Calculated properties

GGA-PBE predicts that a Si substitutional on Ge (next to 3 Pd and 6 Ti) in TiPdGe (P31m) (site fraction 1/9) has an average DOS within approximately ±0.4 eV of the Fermi level of 0.659 states/eV per atom.

LDA predicts that Pb substituting for Ag (next to 1 Ag and 6 In) in Ag3In4Sb (Pm) (8.33% Pb) has an average DOS within approximately ±0.4 eV of the Fermi level of 0.362 states/eV per atom.

LDA predicts that As incorporated on the S sublattice (As_{S}) (site 3 of 4) in Mo3ReS8 (#25) (3.12% As) (remark: doubtful: the average over energy may be far from the value at the Fermi level itself, and can even change the other way) has an average DOS within approximately ±0.4 eV of the Fermi level of 0.250 states/eV per atom.

r²SCAN gives Se substituting for Sb in InGaSbAs (P3m1) (25% Se) an average DOS within approximately ±0.4 eV of the Fermi level of 0.191 states/eV per atom.